First-principles data

According to DFT-r2SCAN, Sc2V4Zn3N3 [C2/c] has a nitrogen 2p occupation number per atom of 4.1 and a N 2p-band center vs. E_F (occupied states) of -5.80 eV.
At the r²SCAN+rVV10 level, orthorhombic Sr2GaSnSe5 [Cmc21, #36] shows a selenium 4p occupation number per atom of 4.8 and a Se 4p-band center vs. E_F (occupied states) of -2.74 eV.
According to DFT-r2SCAN, rhombohedral Zr3Cu2Zn7 [R-3m, #166] has a zirconium 4d occupation number per atom of 3.5, a Zr 4d-band center vs. E_F (occupied states) of -1.67 eV, a copper 3d occupation number per atom of 9.8, a Cu 3d-band center vs. E_F (occupied states) of -3.28 eV, a zinc 3d occupation number per atom of 9.9 and a Zn 3d-band center vs. E_F (occupied states) of -7.44 eV.
According to DFT-r2SCAN, monoclinic Na2Ag2NpS4 [C2/m, #12] has a silver 4d occupation number per atom of 9.8, a barycentre of the filled part of the Ag 4d band referenced to the valence band edge E_v of -3.69 eV, a neptunium 6d occupation number per atom of 2.4, a neptunium 5f occupation number per atom of 4.0, a barycentre of the filled part of the Np 5f band referenced to the valence band edge E_v of -0.84 eV and a sulfur 3p occupation number per atom of 4.8.
At the DFT-r2SCAN level, cubic VMnRuGe [F-43m, #216] shows a vanadium 3d occupation number per atom of 3.8, a V 3d-band center vs. E_F (occupied states) of -2.84 eV, a manganese 3d occupation number per atom of 6.1, a Mn 3d-band center vs. E_F (occupied states) of -1.67 eV, a ruthenium 4d occupation number per atom of 7.5 and a Ru 4d-band center vs. E_F (occupied states) of -3.42 eV.
At the DFT-r2SCAN level, monoclinic Sr4GaBi [C2/c, #15] shows a gallium 4s occupation number per atom of 1.7, a Ga 4s-band center vs. E_F (occupied states) of -5.55 eV, a gallium 4p occupation number per atom of 3.5, a Ga 4p-band center vs. E_F (occupied states) of -0.81 eV, a bismuth 6s occupation number per atom of 1.9 and a Bi 6s-band center vs. E_F (occupied states) of -10.74 eV.
At the r²SCAN+rVV10 level, triclinic C11H9ClN2O2 [P-1, #2] shows a carbon 2p occupation number per atom of 2.7, a barycentre of the filled part of the C 2p band referenced to the valence band edge E_v of -5.10 eV, a hydrogen 1s occupation number per atom of 0.6, a barycentre of the filled part of the H 1s band referenced to the valence band edge E_v of -6.03 eV, an oxygen 2p occupation number per atom of 4.6 and a barycentre of the filled part of the O 2p band referenced to the valence band edge E_v of -4.51 eV.
According to DFT-r2SCAN, triclinic Ag3Mn(IO3)6 [P-1, #2] has an oxygen 2p occupation number per atom of 4.9 and a barycentre of the filled part of the O 2p band referenced to the valence band edge E_v of -3.41 eV.
According to DFT-r2SCAN, monoclinic La8CoRh2Pt [P2/m, #10] has a rhodium 4d occupation number per atom of 8.3, a Rh 4d-band center vs. E_F (occupied states) of -2.88 eV, a platinum 5d occupation number per atom of 8.8 and a Pt 5d-band center vs. E_F (occupied states) of -3.91 eV.
According to r²SCAN+rVV10, C8H9NO6 [Pc] has a carbon 2p occupation number per atom of 2.5, a barycentre of the filled part of the C 2p band referenced to the valence band edge E_v of -5.40 eV, a hydrogen 1s occupation number per atom of 0.6, a barycentre of the filled part of the H 1s band referenced to the valence band edge E_v of -6.60 eV, an oxygen 2p occupation number per atom of 4.7 and a barycentre of the filled part of the O 2p band referenced to the valence band edge E_v of -3.68 eV.
At the DFT-r2SCAN level, PtIn3Ga3Ge2 [P-62m] shows a germanium 4p occupation number per atom of 2.7 and a Ge 4p-band center vs. E_F (occupied states) of -3.42 eV.
At the DFT-r2SCAN level, cubic RaPa2N4 [Fd-3m, #227] shows a protactinium 6d occupation number per atom of 2.0, a barycentre of the filled part of the Pa 6d band referenced to the valence band edge E_v of -2.22 eV, a protactinium 5f occupation number per atom of 1.6, a barycentre of the filled part of the Pa 5f band referenced to the valence band edge E_v of -0.88 eV, a nitrogen 2p occupation number per atom of 3.9 and a barycentre of the filled part of the N 2p band referenced to the valence band edge E_v of -1.35 eV.
At the r²SCAN+rVV10 level, monoclinic IrPtBi4 [P2/m, #10] shows an iridium 5d occupation number per atom of 8.2, an Ir 5d-band center vs. E_F (occupied states) of -2.48 eV, a platinum 5d occupation number per atom of 9.0, a Pt 5d-band center vs. E_F (occupied states) of -3.50 eV, a bismuth 6s occupation number per atom of 1.9 and a Bi 6s-band center vs. E_F (occupied states) of -10.99 eV.
At the DFT-r2SCAN level, orthorhombic TiFeNiIr [Pmmm, #47] shows a titanium 3d occupation number per atom of 2.9, a Ti 3d-band center vs. E_F (occupied states) of -2.60 eV, an iron 3d occupation number per atom of 6.6, a Fe 3d-band center vs. E_F (occupied states) of -2.84 eV, a nickel 3d occupation number per atom of 8.8 and a Ni 3d-band center vs. E_F (occupied states) of -2.04 eV.
According to DFT-r2SCAN, K3Nb8O21 [P63/mcm] has a potassium 3p occupation number per atom of 6.0, a K 3p-band center vs. E_F (occupied states) of -14.30 eV, a niobium 4d occupation number per atom of 2.5, a Nb 4d-band center vs. E_F (occupied states) of -6.62 eV, an oxygen 2p occupation number per atom of 4.9 and an O 2p-band center vs. E_F (occupied states) of -5.35 eV.
At the DFT-r2SCAN level, Sr2SnO2Se2 [C2/m] shows a selenium 4p occupation number per atom of 5.0 and a barycentre of the filled part of the Se 4p band referenced to the valence band edge E_v of -1.36 eV.